Calculated properties

1. clean AlN(10-10) surface, ordered monolayer of the amine C10H6F17N (R-NH2 → RNH2*, R = 1H,1H,2H,2H-perfluorodecyl), Γ = 2.16 molecules nm⁻², 1/cell: rev-vdW-DF2 (remark: this kind of calculation missed its lab check; such changes were mostly too negative; protons moved, so the layer isn't quite the equation's product) work function change upon coating (vacuum level shift, no band bending) -0.89 eV
2. gaseous SiHF2Cl, name: chlorodifluorosilane: binary-encounter-Bethe (BEB) theory on G0W0 levels//ωB97X-D3(BJ) (remark: this method missed its lab check) total electron ionization (EI) cross-section maximum 7.96 Å²